Relaxed structures from a DFT study of Fe on Si's site at the C core of the basal 90° Shockley partial in SiC (P63mc)

They can include metastable forms and reference structures, such as a clean host or a free molecule. Learned potentials proposed many of the starting structures, and made any amorphous part.

The defect in the dipole's cell (C448FeSi447, charge -2, net moment 4 μB), relaxed in r2SCAN:
896
Lattice="19.5527 -20.1928 -1.5565 17.7566 20.1928 1.5522 0 0 12.3107" pbc="T T T"
C 8.888 -5.507 -0.064
C 17.573 -17.965 -0.015
Si 19.366 -17.342 -0.01
C 19.452 -15.449 -0.012
Si 15.939 -14.795 -0.012
Si 21.244 -14.825 -0.013
C 15.969 -12.905 -0.012
C 21.282 -12.921 -0.015
Si 14.206 -12.274 -0.013
Si 19.513 -12.288 -0.013
Si 24.856 -12.313 -0.021
C 14.204 -10.402 -0.013
C 19.52 -10.396 -0.012
C 24.864 -10.397 -0.015
Si 12.429 -9.789 -0.015
Si 17.743 -9.765 -0.012
Si 23.085 -9.757 -0.013
Si 28.434 -9.761 -0.018
C 12.411 -7.918 -0.019
C 17.72 -7.873 -0.011
C 23.075 -7.844 -0.01
C 28.441 -7.827 -0.009
Si 8.882 -7.351 -0.036
Si 14.17 -7.28 -0.013
Si 19.489 -7.24 -0.01
Si 24.858 -7.198 -0.009
Si 30.235 -7.206 -0.018
C 14.13 -5.407 -0.009
C 19.437 -5.351 -0.008
C 24.829 -5.284 -0.003
C 30.259 -5.286 -0.021
Si 10.643 -4.883 -0.021
Si 5.407 -4.813 -0.021
Si 15.874 -4.747 -0.007
Si 21.201 -4.706 -0.009
Si 32.08 -4.689 -0.012
Si 26.618 -4.618 0.03
C 10.65 -3.059 -0.01
C 5.483 -2.933 -0.017
C 15.778 -2.862 0.001
C 21.088 -2.811 -0.011
C 32.161 -2.782 -0.017
Si 13.99 -2.251 0.003
Si 3.786 -2.238 0.01
Si 19.265 -2.197 -0.006
Si 24.642 -2.116 0.012
Si 30.374 -2.107 -0.03
C 13.799 -0.38 0.031
C 19.062 -0.313 -0.002
C 36.005 -0.304 -0.007
C 26.564 -2.683 0.091
C 4.04 -0.349 0.071
Si 5.922 0.247 0.116
Si 12.004 0.244 0.088
Si 27.169 0.538 0.37
Si 9.408 0.212 1.19
C 8.069 -3.029 1.36
Si 25.08 0.535 1.403
C 8.97 2.095 1.405
C 20.221 -17.98 1.533
Si 22.033 -17.363 1.536
C 22.115 -15.465 1.528
C 16.804 -15.432 1.526
Si 23.923 -14.853 1.519
Si 18.584 -14.808 1.525
C 13.326 -12.883 1.527
C 18.621 -12.912 1.525
C 23.951 -12.938 1.52
Si 16.857 -12.281 1.525
Si 22.18 -12.297 1.524
C 11.549 -10.411 1.526
C 16.859 -10.398 1.526
C 22.19 -10.394 1.526
C 27.54 -10.407 1.521
Si 9.772 -9.806 1.523
Si 15.084 -9.775 1.526
Si 20.409 -9.762 1.527
Si 25.762 -9.757 1.523
C 9.764 -7.945 1.51
C 15.062 -7.894 1.525
C 20.391 -7.862 1.529
C 25.762 -7.83 1.528
Si 11.528 -7.323 1.525
Si 16.823 -7.255 1.529
Si 22.167 -7.226 1.529
Si 27.549 -7.189 1.534
C 6.255 -5.459 1.515
C 11.508 -5.466 1.529
C 16.773 -5.373 1.532
C 22.119 -5.331 1.531
C 27.556 -5.266 1.546
Si 8.029 -4.874 1.456
Si 13.239 -4.783 1.529
Si 18.526 -4.725 1.531
Si 23.892 -4.676 1.533
Si 29.384 -4.655 1.532
C 2.883 -2.873 1.541
C 13.166 -2.899 1.542
C 18.415 -2.834 1.534
C 23.776 -2.781 1.535
C 29.453 -2.757 1.532
Si 6.372 -2.356 1.523
Si 11.39 -2.307 1.526
Si 16.609 -2.214 1.541
Si 21.938 -2.175 1.533
Si 33.115 -2.173 1.526
C 21.697 -0.293 1.53
C 33.357 -0.28 1.5
Si 19.895 0.329 1.54
Si 35.158 0.336 1.523
Si 29.925 0.395 1.523
C 19.733 2.221 1.542
Si 10.782 2.749 1.478
Si 5.171 2.794 1.544
Si 21.471 2.865 1.54
Si 31.856 2.894 1.543
C 5.245 4.698 1.535
C 10.693 4.662 1.525
C 16.076 4.715 1.542
C 21.4 4.75 1.545
C 31.92 4.78 1.542
Si 7.065 5.301 1.498
Si 12.469 5.309 1.529
Si 17.838 5.355 1.542
Si 28.426 5.459 1.547
C 7.074 7.231 1.527
C 12.444 7.231 1.538
C 17.802 7.252 1.543
C 23.12 7.282 1.547
C 28.426 7.322 1.542
Si 10.651 7.857 1.536
Si 16.011 7.867 1.541
Si 21.342 7.887 1.544
Si 26.651 7.916 1.547
C 10.66 9.782 1.544
C 16.008 9.766 1.544
C 21.329 9.765 1.542
C 26.644 9.775 1.538
Si 14.228 10.402 1.543
Si 19.557 10.395 1.543
Si 24.867 10.383 1.539
C 24.865 12.249 1.534
C 14.252 12.312 1.547
C 19.571 12.286 1.543
Si 16.039 12.929 1.546
Si 21.346 12.898 1.541
C 16.094 14.825 1.548
C 21.386 14.778 1.542
Si 17.89 15.449 1.548
Si 27.66 -2.093 1.607
C 11.149 -0.438 1.598
C 1.336 -0.318 1.551
C 16.401 -0.333 1.56
Si 3.146 0.303 1.567
Si 14.575 0.291 1.581
C 3.336 2.194 1.554
C 14.425 2.181 1.564
C 30.082 2.289 1.557
C 24.914 2.387 1.551
Si 16.168 2.822 1.553
Si 26.663 2.991 1.601
C 26.666 4.847 1.573
Si 23.148 5.404 1.55
C 18.001 17.345 1.554
Si 16.254 17.994 1.551
C 28.155 -0.238 1.737
C 6.739 -0.524 1.754
C 8.274 -0.525 2.466
Si 8.807 -2.352 2.902
Si 8.882 -7.339 3.044
C 8.877 -5.483 3.019
Si 10.616 -4.83 3.05
Si 24.683 -2.12 3.044
C 24.413 -0.237 3
C 30.817 -0.248 3.014
Si 22.556 0.36 3.049
Si 7.954 2.715 2.958
C 7.956 4.642 3.023
C 17.567 -17.964 3.064
Si 19.359 -17.341 3.067
C 19.448 -15.447 3.065
Si 15.949 -14.781 3.066
Si 21.24 -14.822 3.064
C 15.976 -12.897 3.066
C 21.279 -12.919 3.063
Si 14.208 -12.276 3.067
Si 19.511 -12.288 3.065
Si 24.858 -12.315 3.056
C 14.206 -10.405 3.066
C 19.519 -10.395 3.066
C 24.866 -10.398 3.062
Si 12.431 -9.794 3.064
Si 17.741 -9.766 3.066
Si 23.086 -9.758 3.065
Si 28.434 -9.763 3.063
C 12.418 -7.928 3.059
C 17.719 -7.874 3.067
C 23.076 -7.845 3.067
C 28.442 -7.828 3.073
Si 14.172 -7.281 3.063
Si 19.488 -7.241 3.068
Si 24.859 -7.201 3.067
Si 30.235 -7.206 3.075
C 14.132 -5.408 3.064
C 19.435 -5.353 3.071
C 24.831 -5.288 3.069
C 30.261 -5.286 3.083
Si 5.409 -4.816 3.064
Si 15.872 -4.743 3.07
Si 21.199 -4.708 3.07
Si 32.086 -4.696 3.073
Si 26.621 -4.621 3.075
C 5.493 -2.942 3.071
C 10.572 -2.944 3.058
C 15.77 -2.853 3.078
C 21.081 -2.816 3.071
C 32.18 -2.8 3.078
C 26.572 -2.687 3.078
Si 3.784 -2.246 3.079
Si 13.975 -2.242 3.084
Si 19.263 -2.198 3.074
Si 30.411 -2.111 3.069
C 3.967 -0.35 3.108
C 13.702 -0.366 3.139
C 19.052 -0.316 3.074
C 35.995 -0.302 3.074
Si 5.767 0.243 3.143
Si 0.499 0.322 3.092
Si 17.249 0.313 3.087
Si 32.561 0.361 3.051
C 6.062 2.131 3.065
C 11.661 2.121 3.097
C 17.089 2.205 3.088
C 22.36 2.247 3.081
C 32.706 2.256 3.075
C 27.527 2.378 3.148
Si 13.455 2.775 3.085
Si 18.832 2.843 3.082
Si 24.073 2.93 3.1
Si 34.482 2.871 3.075
Si 29.276 2.999 3.092
C 13.38 4.68 3.078
C 18.747 4.731 3.081
C 24.034 4.801 3.1
C 29.3 4.851 3.082
Si 9.768 5.271 3.055
Si 15.155 5.33 3.08
Si 20.502 5.374 3.082
Si 25.784 5.445 3.106
Si 31.07 5.437 3.081
C 9.758 7.21 3.075
C 15.124 7.239 3.081
C 20.466 7.263 3.082
C 25.771 7.31 3.09
Si 7.98 7.857 3.067
Si 13.33 7.856 3.078
Si 18.683 7.877 3.081
Si 23.994 7.904 3.085
Si 29.31 7.92 3.081
C 13.333 9.77 3.083
C 18.673 9.765 3.082
C 23.984 9.769 3.079
Si 11.553 10.42 3.081
Si 16.897 10.397 3.082
Si 22.211 10.39 3.08
C 11.569 12.348 3.085
C 16.919 12.298 3.084
C 22.216 12.269 3.079
Si 18.698 12.917 3.083
Si 23.99 12.869 3.073
Si 13.366 12.951 3.084
C 18.751 14.807 3.086
C 13.41 14.854 3.085
Si 20.538 15.427 3.084
Si 15.221 15.467 3.086
C 15.325 17.366 3.088
Si 18.909 17.979 3.094
Si 11.813 0.226 3.184
Si 27.875 0.565 3.443
Si 8.342 0.217 4.291
C 8.055 -3.008 4.495
Si 29.968 0.54 4.472
C 8.793 2.082 4.501
C 20.219 -17.978 4.602
Si 22.028 -17.359 4.604
C 22.114 -15.463 4.6
C 16.802 -15.434 4.605
Si 23.921 -14.851 4.594
Si 18.583 -14.809 4.605
C 13.322 -12.889 4.606
C 18.621 -12.913 4.605
C 23.95 -12.937 4.594
Si 16.857 -12.28 4.606
Si 22.179 -12.296 4.6
C 11.55 -10.411 4.603
C 16.859 -10.398 4.606
C 22.19 -10.394 4.603
C 27.539 -10.408 4.599
Si 9.773 -9.808 4.598
Si 15.084 -9.773 4.604
Si 20.41 -9.761 4.604
Si 25.762 -9.756 4.602
C 9.765 -7.947 4.583
C 15.061 -7.891 4.604
C 20.392 -7.86 4.606
C 25.76 -7.829 4.607
Si 11.528 -7.321 4.589
Si 16.822 -7.254 4.606
Si 22.17 -7.223 4.606
Si 27.545 -7.18 4.612
C 6.256 -5.464 4.596
C 11.507 -5.462 4.582
C 16.771 -5.371 4.609
C 22.126 -5.325 4.608
C 27.534 -5.242 4.625
Si 8.02 -4.865 4.555
Si 13.246 -4.794 4.603
Si 18.524 -4.725 4.61
Si 23.903 -4.669 4.606
Si 29.338 -4.605 4.608
C 2.887 -2.866 4.619
C 13.181 -2.918 4.613
C 18.412 -2.834 4.613
C 23.811 -2.766 4.598
C 29.336 -2.628 4.604
Si 11.411 -2.361 4.627
Si 6.376 -2.296 4.607
Si 16.608 -2.214 4.617
Si 21.95 -2.172 4.602
Si 33.126 -2.174 4.608
C 1.354 -0.317 4.639
C 16.408 -0.331 4.625
C 21.698 -0.293 4.579
C 33.356 -0.281 4.606
Si 14.59 0.29 4.642
Si 19.895 0.328 4.602
Si 35.155 0.338 4.616
Si 25.12 0.387 4.599
C 3.36 2.189 4.632
C 14.404 2.181 4.625
C 19.733 2.22 4.617
C 24.961 2.285 4.632
C 30.14 2.391 4.621
Si 10.692 2.681 4.602
Si 5.204 2.78 4.624
Si 16.164 2.822 4.622
Si 21.468 2.865 4.617
Si 31.89 2.937 4.617
C 10.656 4.62 4.609
C 5.254 4.688 4.613
C 16.077 4.714 4.619
C 21.398 4.751 4.621
C 26.664 4.833 4.648
C 31.939 4.809 4.618
Si 7.071 5.288 4.585
Si 12.453 5.288 4.615
Si 17.84 5.354 4.62
Si 23.142 5.417 4.627
Si 28.426 5.448 4.631
C 7.079 7.222 4.603
C 12.437 7.216 4.617
C 17.802 7.252 4.62
C 23.117 7.29 4.624
C 28.427 7.315 4.623
Si 10.652 7.849 4.614
Si 16.011 7.867 4.619
Si 21.34 7.89 4.621
Si 26.652 7.915 4.626
C 10.659 9.775 4.618
C 16.008 9.766 4.62
C 21.328 9.767 4.619
C 26.644 9.773 4.615
Si 14.228 10.402 4.62
Si 19.556 10.396 4.62
Si 24.868 10.385 4.617
C 14.251 12.313 4.622
C 19.571 12.286 4.621
C 24.866 12.253 4.611
Si 16.039 12.929 4.622
Si 21.346 12.898 4.619
C 16.094 14.826 4.624
C 21.387 14.778 4.62
Si 17.89 15.451 4.625
C 17.999 17.349 4.631
Si 16.25 17.995 4.629
Si 27.38 -2.064 4.673
C 6.59 -0.403 4.686
Si 3.178 0.299 4.665
Si 26.67 2.973 4.675
C 11.024 -0.537 4.838
C 26.895 -0.232 4.798
C 9.479 -0.557 5.513
Si 8.974 -2.382 5.97
C 17.573 -17.965 6.14
Si 19.366 -17.343 6.144
C 19.452 -15.449 6.143
Si 15.939 -14.795 6.143
Si 21.244 -14.825 6.142
C 15.969 -12.905 6.143
C 21.282 -12.921 6.141
Si 14.206 -12.274 6.143
Si 19.513 -12.288 6.142
Si 24.855 -12.313 6.134
C 14.204 -10.402 6.142
C 19.52 -10.396 6.143
C 24.864 -10.397 6.14
Si 12.429 -9.789 6.141
Si 17.742 -9.765 6.143
Si 23.085 -9.757 6.142
Si 28.434 -9.761 6.139
C 12.411 -7.918 6.136
C 17.72 -7.873 6.144
C 23.075 -7.844 6.145
C 28.441 -7.827 6.145
Si 8.882 -7.352 6.12
Si 14.17 -7.28 6.143
Si 19.489 -7.24 6.145
Si 24.858 -7.198 6.146
Si 30.235 -7.206 6.138
C 8.888 -5.507 6.091
C 14.129 -5.406 6.147
C 19.436 -5.351 6.147
C 30.259 -5.286 6.134
Si 10.643 -4.885 6.136
Si 5.408 -4.811 6.133
Si 15.872 -4.745 6.149
Si 21.201 -4.706 6.146
Si 32.08 -4.689 6.143
C 10.65 -3.061 6.146
C 5.486 -2.929 6.134
C 21.087 -2.811 6.144
C 32.161 -2.782 6.138
Si 19.265 -2.196 6.149
Si 30.373 -2.107 6.126
C 24.236 -0.261 6.103
C 36.005 -0.304 6.147
C 30.639 -0.215 6.079
Si 22.491 0.351 6.129
Si 32.494 0.371 6.124
C 11.685 2.123 6.137
Si 7.962 2.719 6.097
C 7.958 4.645 6.125
C 9.759 7.212 6.15
Si 7.98 7.857 6.146
C 24.829 -5.285 6.151
Si 26.618 -4.618 6.186
C 15.773 -2.857 6.157
C 26.564 -2.683 6.246
Si 3.788 -2.237 6.164
Si 13.983 -2.247 6.161
Si 24.642 -2.116 6.167
C 13.784 -0.365 6.186
C 4.047 -0.346 6.224
C 19.062 -0.313 6.152
Si 11.981 0.236 6.234
Si 0.494 0.323 6.164
Si 17.243 0.313 6.166
C 6.091 2.141 6.18
C 17.085 2.204 6.158
C 22.352 2.246 6.152
C 32.695 2.257 6.154
C 27.515 2.354 6.227
Si 13.465 2.788 6.16
Si 18.831 2.84 6.157
Si 24.068 2.934 6.155
Si 29.268 2.947 6.175
Si 34.478 2.868 6.157
C 13.385 4.688 6.156
C 18.747 4.73 6.159
C 24.031 4.803 6.158
C 29.293 4.82 6.168
Si 9.768 5.274 6.152
Si 15.158 5.333 6.158
Si 20.502 5.372 6.16
Si 25.783 5.443 6.18
Si 31.063 5.426 6.159
C 15.125 7.24 6.158
C 20.466 7.262 6.16
C 25.771 7.309 6.167
Si 13.33 7.855 6.158
Si 18.682 7.877 6.159
Si 23.994 7.903 6.162
Si 29.311 7.921 6.159
C 13.335 9.767 6.157
C 18.673 9.765 6.159
C 23.984 9.769 6.156
Si 11.555 10.415 6.157
Si 16.897 10.397 6.16
Si 22.211 10.39 6.158
C 11.575 12.337 6.161
C 16.918 12.298 6.161
C 22.217 12.268 6.157
Si 13.369 12.948 6.163
Si 18.699 12.918 6.16
Si 23.991 12.866 6.152
C 18.752 14.809 6.163
C 13.416 14.85 6.166
Si 20.538 15.431 6.162
Si 15.223 15.466 6.165
C 15.331 17.365 6.168
Si 18.911 17.98 6.173
Si 5.932 0.245 6.277
Si 27.17 0.538 6.526
Si 9.402 0.21 7.371
C 8.068 -3.032 7.516
Si 8.028 -4.875 7.612
Si 25.08 0.535 7.559
C 8.965 2.093 7.574
C 20.222 -17.981 7.686
Si 22.034 -17.364 7.688
C 22.116 -15.466 7.682
C 16.804 -15.432 7.681
Si 23.923 -14.855 7.676
Si 18.584 -14.809 7.681
C 13.326 -12.883 7.682
C 18.622 -12.912 7.681
C 23.952 -12.939 7.675
Si 16.857 -12.281 7.681
Si 22.181 -12.297 7.679
C 11.549 -10.411 7.681
C 16.859 -10.398 7.681
C 22.19 -10.394 7.681
C 27.535 -10.399 7.677
Si 9.772 -9.806 7.678
Si 15.084 -9.775 7.681
Si 20.409 -9.762 7.682
Si 25.761 -9.753 7.68
C 9.764 -7.945 7.666
C 15.063 -7.894 7.68
C 20.391 -7.862 7.684
C 25.76 -7.828 7.684
Si 11.528 -7.322 7.681
Si 16.823 -7.255 7.683
Si 22.167 -7.226 7.684
Si 27.549 -7.188 7.689
C 6.255 -5.46 7.669
C 11.507 -5.466 7.685
C 16.773 -5.372 7.686
C 22.119 -5.33 7.686
C 27.556 -5.265 7.701
Si 13.239 -4.782 7.685
Si 18.525 -4.725 7.686
Si 23.892 -4.676 7.688
Si 29.384 -4.655 7.687
C 2.883 -2.873 7.694
C 13.165 -2.898 7.698
C 18.414 -2.834 7.689
C 23.776 -2.781 7.69
C 29.453 -2.757 7.688
Si 6.37 -2.358 7.68
Si 11.389 -2.305 7.684
Si 16.608 -2.213 7.697
Si 21.938 -2.175 7.688
Si 33.115 -2.173 7.681
C 11.148 -0.434 7.749
C 1.335 -0.318 7.703
C 16.399 -0.332 7.712
C 21.696 -0.293 7.685
C 33.357 -0.28 7.655
Si 3.144 0.303 7.719
Si 14.572 0.293 7.742
Si 19.895 0.329 7.695
Si 35.158 0.336 7.678
Si 29.925 0.395 7.679
C 3.33 2.194 7.696
C 14.417 2.182 7.697
C 19.732 2.221 7.697
C 30.082 2.289 7.713
C 24.914 2.386 7.707
Si 10.777 2.748 7.713
Si 5.162 2.795 7.69
Si 16.164 2.821 7.696
Si 21.471 2.865 7.695
Si 31.856 2.894 7.698
C 5.242 4.698 7.685
C 10.69 4.662 7.688
C 16.076 4.715 7.697
C 21.4 4.75 7.7
C 26.666 4.847 7.728
C 31.92 4.78 7.697
Si 7.062 5.302 7.668
Si 12.467 5.309 7.703
Si 17.838 5.355 7.697
Si 23.148 5.404 7.706
Si 28.426 5.458 7.703
C 7.073 7.232 7.679
C 12.443 7.232 7.697
C 17.802 7.252 7.697
C 23.12 7.282 7.702
C 28.426 7.322 7.697
Si 10.65 7.857 7.693
Si 16.011 7.867 7.698
Si 21.342 7.887 7.699
Si 26.651 7.916 7.703
C 10.66 9.782 7.693
C 16.008 9.766 7.697
C 21.329 9.765 7.697
C 26.644 9.775 7.693
Si 14.228 10.402 7.698
Si 19.557 10.395 7.698
Si 24.867 10.383 7.694
C 24.865 12.248 7.689
C 14.252 12.312 7.7
C 19.571 12.286 7.699
Si 16.039 12.929 7.7
Si 21.346 12.899 7.696
C 16.094 14.825 7.703
C 21.387 14.779 7.697
Si 17.89 15.449 7.703
C 18 17.346 7.708
Si 16.254 17.994 7.706
Si 27.66 -2.093 7.762
Si 26.663 2.991 7.757
C 6.734 -0.526 7.909
C 28.155 -0.238 7.893
C 8.264 -0.533 8.63
Si 8.803 -2.35 9.061
Si 7.911 2.705 9.134
C 17.569 -17.964 9.22
Si 19.363 -17.342 9.223
C 19.449 -15.448 9.221
Si 15.949 -14.781 9.221
Si 21.242 -14.824 9.22
C 15.976 -12.897 9.221
C 21.281 -12.92 9.218
Si 14.209 -12.276 9.223
Si 19.512 -12.288 9.22
Si 24.861 -12.315 9.212
C 14.206 -10.405 9.221
C 19.519 -10.396 9.221
C 24.865 -10.397 9.218
Si 12.431 -9.793 9.219
Si 17.742 -9.766 9.221
Si 23.086 -9.758 9.22
Si 28.434 -9.761 9.219
C 12.418 -7.928 9.214
C 17.719 -7.875 9.222
C 23.075 -7.844 9.222
C 28.441 -7.826 9.228
Si 8.882 -7.338 9.2
Si 14.172 -7.281 9.218
Si 19.488 -7.241 9.223
Si 24.858 -7.199 9.223
Si 30.234 -7.206 9.23
C 8.876 -5.482 9.175
C 14.133 -5.408 9.219
C 19.435 -5.353 9.225
C 24.831 -5.287 9.224
C 30.261 -5.286 9.239
Si 5.407 -4.819 9.218
Si 10.616 -4.826 9.206
Si 15.873 -4.744 9.226
Si 21.199 -4.708 9.225
Si 32.087 -4.697 9.229
Si 26.621 -4.62 9.23
C 5.488 -2.947 9.224
C 10.57 -2.939 9.214
C 15.773 -2.857 9.233
C 21.082 -2.816 9.225
C 32.181 -2.801 9.233
C 26.572 -2.687 9.233
Si 3.781 -2.248 9.233
Si 13.979 -2.242 9.242
Si 19.262 -2.198 9.229
Si 24.683 -2.12 9.199
Si 30.411 -2.111 9.225
C 19.052 -0.316 9.227
C 35.995 -0.302 9.229
C 24.413 -0.237 9.156
C 30.818 -0.248 9.169
Si 0.499 0.321 9.247
Si 17.247 0.313 9.241
Si 22.555 0.36 9.204
Si 32.561 0.361 9.206
C 6.015 2.13 9.2
C 11.751 2.084 9.156
C 17.082 2.205 9.237
C 22.359 2.247 9.236
C 32.707 2.256 9.231
Si 13.446 2.773 9.239
Si 18.827 2.843 9.234
Si 34.483 2.871 9.23
Si 29.277 2.999 9.248
C 7.952 4.643 9.18
C 13.383 4.686 9.236
C 18.746 4.731 9.235
C 29.3 4.851 9.237
Si 9.776 5.283 9.239
Si 15.15 5.331 9.238
Si 20.501 5.373 9.237
Si 31.07 5.437 9.236
C 9.747 7.235 9.214
C 15.127 7.242 9.236
C 20.466 7.263 9.237
C 25.771 7.31 9.245
Si 7.981 7.866 9.22
Si 13.333 7.862 9.24
Si 18.682 7.877 9.236
Si 23.994 7.904 9.24
Si 29.31 7.92 9.237
C 13.334 9.775 9.235
C 18.673 9.765 9.236
C 23.983 9.769 9.234
Si 11.552 10.418 9.237
Si 16.896 10.398 9.237
Si 22.21 10.39 9.235
C 11.568 12.348 9.239
C 16.918 12.298 9.239
C 22.216 12.269 9.234
Si 18.698 12.917 9.238
Si 23.99 12.869 9.228
Si 13.366 12.951 9.238
C 18.751 14.807 9.241
C 13.41 14.854 9.239
Si 20.537 15.427 9.238
Si 15.22 15.467 9.241
C 15.325 17.366 9.242
Si 18.908 17.979 9.248
C 3.957 -0.354 9.26
C 13.713 -0.375 9.294
Si 5.753 0.242 9.297
Si 11.827 0.253 9.335
C 27.527 2.377 9.303
Si 24.072 2.929 9.256
C 24.033 4.801 9.256
Si 25.783 5.445 9.262
Si 27.875 0.565 9.598
Si 8.304 0.221 10.458
Si 29.969 0.54 10.627
Si 23.923 -14.853 10.749
C 9.765 -7.947 10.739
Si 11.527 -7.32 10.744
C 11.506 -5.461 10.737
Si 8.019 -4.864 10.711
C 8.049 -3.01 10.651
C 21.697 -0.293 10.735
C 8.608 2.026 10.652
Si 7.074 5.287 10.741
C 20.221 -17.979 10.761
Si 22.032 -17.361 10.765
C 22.115 -15.464 10.757
C 16.802 -15.434 10.76
Si 18.584 -14.81 10.761
C 13.322 -12.89 10.761
C 18.622 -12.913 10.76
C 23.952 -12.938 10.751
Si 16.857 -12.28 10.761
Si 22.181 -12.297 10.756
C 11.55 -10.411 10.758
C 16.859 -10.398 10.761
C 22.19 -10.394 10.759
C 27.534 -10.4 10.754
Si 9.773 -9.807 10.753
Si 15.084 -9.773 10.76
Si 20.41 -9.761 10.76
Si 25.761 -9.753 10.757
C 15.062 -7.892 10.759
C 20.392 -7.86 10.762
C 25.758 -7.826 10.762
Si 16.823 -7.255 10.761
Si 22.17 -7.223 10.762
Si 27.544 -7.179 10.767
C 6.254 -5.465 10.752
C 16.772 -5.373 10.764
C 22.125 -5.325 10.763
C 27.533 -5.241 10.78
Si 13.246 -4.793 10.758
Si 18.525 -4.725 10.765
Si 23.903 -4.669 10.762
Si 29.338 -4.605 10.764
C 2.885 -2.868 10.775
C 13.182 -2.92 10.769
C 18.414 -2.835 10.768
C 23.81 -2.765 10.754
C 29.336 -2.628 10.76
Si 6.366 -2.302 10.762
Si 11.414 -2.348 10.784
Si 16.61 -2.215 10.772
Si 21.95 -2.172 10.758
Si 33.126 -2.174 10.763
Si 27.38 -2.064 10.828
C 6.562 -0.425 10.839
C 1.35 -0.319 10.794
C 16.413 -0.333 10.78
C 33.357 -0.281 10.761
Si 3.173 0.297 10.82
Si 14.593 0.29 10.797
Si 19.893 0.328 10.757
Si 35.156 0.337 10.771
Si 25.119 0.387 10.755
C 3.351 2.187 10.788
C 14.414 2.178 10.78
C 19.727 2.22 10.772
C 24.96 2.285 10.787
C 30.14 2.391 10.776
Fe 10.607 2.644 10.785
Si 5.194 2.776 10.78
Si 16.16 2.822 10.776
Si 21.464 2.865 10.772
Si 31.89 2.937 10.772
Si 26.669 2.973 10.83
C 5.252 4.687 10.769
C 16.078 4.715 10.774
C 10.656 4.768 10.762
C 21.397 4.751 10.776
C 26.664 4.833 10.804
C 31.94 4.809 10.773
Si 12.426 5.295 10.769
Si 17.838 5.355 10.775
Si 23.141 5.416 10.782
Si 28.426 5.448 10.786
C 7.081 7.227 10.758
C 12.451 7.237 10.773
C 17.803 7.252 10.775
C 23.116 7.29 10.779
C 28.426 7.315 10.778
Si 10.651 7.84 10.769
Si 16.012 7.868 10.775
Si 21.339 7.89 10.776
Si 26.651 7.915 10.781
C 10.657 9.778 10.773
C 16.008 9.767 10.775
C 21.328 9.766 10.775
C 26.643 9.773 10.771
Si 14.228 10.404 10.775
Si 19.555 10.396 10.776
Si 24.868 10.385 10.772
C 14.251 12.315 10.777
C 19.57 12.286 10.776
C 24.866 12.253 10.766
Si 16.039 12.93 10.778
Si 21.345 12.897 10.774
C 16.094 14.826 10.78
C 21.385 14.776 10.775
Si 17.89 15.451 10.78
C 17.999 17.349 10.786
Si 16.251 17.994 10.784
C 11.031 -0.529 10.998
C 26.895 -0.232 10.954
C 9.477 -0.555 11.662
Si 8.974 -2.376 12.12
C 30.64 -0.215 12.234
Si 7.946 2.709 12.224
C 24.235 -0.261 12.259
Si 0.495 0.322 12.321
Si 17.243 0.313 12.321
Si 22.49 0.35 12.284
Si 32.494 0.371 12.279
C 6.064 2.14 12.35
C 17.08 2.204 12.319
C 22.35 2.246 12.307
C 32.695 2.257 12.31
Si 13.471 2.784 12.322
Si 18.828 2.84 12.314
Si 24.067 2.934 12.31
Si 29.268 2.947 12.33
Si 34.479 2.868 12.312
C 7.958 4.646 12.278
C 13.389 4.691 12.308
C 18.746 4.73 12.314
C 24.03 4.803 12.314
C 29.293 4.82 12.323
Si 9.776 5.287 12.277
Si 15.153 5.334 12.31
Si 20.501 5.372 12.315
Si 25.783 5.443 12.336
Si 31.063 5.426 12.314
C 9.748 7.238 12.323
C 15.129 7.243 12.313
C 20.466 7.262 12.315
C 25.77 7.309 12.322
Si 7.981 7.866 12.304
Si 13.334 7.861 12.307
Si 18.682 7.877 12.315
Si 23.994 7.903 12.318
Si 29.31 7.921 12.314
C 13.336 9.773 12.315
C 18.673 9.765 12.315
C 23.984 9.769 12.312
Si 11.554 10.413 12.312
Si 16.896 10.398 12.315
Si 22.21 10.39 12.313
C 11.574 12.337 12.317
C 16.918 12.298 12.317
C 22.216 12.268 12.312
Si 13.368 12.948 12.319
Si 18.698 12.918 12.316
Si 23.99 12.866 12.307
C 18.751 14.808 12.318
C 13.416 14.85 12.322
Si 20.538 15.429 12.317
Si 15.223 15.466 12.32
C 15.332 17.365 12.323
Si 18.91 17.979 12.329
C 11.796 2.076 12.4
C 27.515 2.354 12.382
